Simulation summary

Task: estimate the r2SCAN+rVV10 result for Pb2CaF6 (P-3).
Answer: formation energy -3.12 eV per atom

Task: estimate the drift-diffusion with the PBEsol/HSE06 barrier result for NbN on 1.4 nm HfO2 and 0.7 nm SiO2, cap plane with 1 Sc, oxygen plane with 3 N, contact plane with 4 W, second plane with 4 C.
Answer: threshold voltage 0.336 V and channel charge 5.86 10¹²/cm²

Task: estimate the PBEsol, with faces that a learned potential relaxed and DFT didn't result for ErPbTlO3 (Pnma).
Answer: formation energy of a 5 nm particle, from slabs that a learned potential relaxed and DFT didn't -1.923 eV per atom

Q: What does r2SCAN+rVV10 give for Au2IBr (Cmme)?
A: The magnetic moment is 0.00 μB per atom.